At the HSE06-D3(BJ)//r2SCAN+rVV10 level, the etch step (*O)2SiF2 + HF(g) → (*O)SiF3 + *OH (HF breaking the Si-O back bond, with a neighbouring group of the surface as the proton's relay; once the site has reacted with 1 HF) on α-cristobalite SiO₂(101) surface with 4.9 NH₂ groups per nm² (simulation cell of 1.63 nm²) (remark: r2SCAN+rVV10 missed its lab check on barriers; the surface is metastable, as it has a lower form) shows a ΔE‡ relative to the adsorbed reactants of 0.81 eV, an energy of the transition state with respect to the infinitely separated reactants of 0.20 eV and a back-reaction barrier of 0.59 eV.
According to r2SCAN+rVV10, the reaction AlCl3(g) → AlCl2* + Cl* (dissociative adsorption; the two halves go to the two atoms of one dimer) at whichever two nearby dimer atoms give the lowest path (bare Ge and bare Ge) on clean Ge(001)-(2×1) surface (A = 2.56 nm² per surface cell) (remark: this method missed its lab check on barriers; the saddle may be that of another motion) has a forward reaction barrier from the adsorbed state of 0.56 eV, an ETS − E(separated reactants) of -1.23 eV, a reverse barrier height Eb,rev of 0.03 eV and an effective energy barrier (largest climb from any state to any later state on the path) of 0.56 eV.